cubic gallium phosphide, point defect P_{Ga}, q = +2, point group Td by RPBE at r2SCAN's lattice (remark: further local modes may be missing) → average distance between the defect P atom and 4 neighboring P atoms (64-site supercell, single k-point) 2.250 Å